Simulation summary

[Co(C4H3O6)(H2O)3]⁰(aq), octahedral, singlet, ligand bound by 1 alcohol O and 2 carboxyl O, protonated at alcohol O; ligand, in any protonation state: L-tartrate / B3LYP-D4/C-PCM with no outer waters / Co–O bond length to the ligand's alcohol group: 1.836 angstrom / Co-O(carboxy) bond length: 1.883 angstrom / shortest Co–Ow bond distance: 1.965 angstrom / longest Co–O(aqua) distance: 1.996 angstrom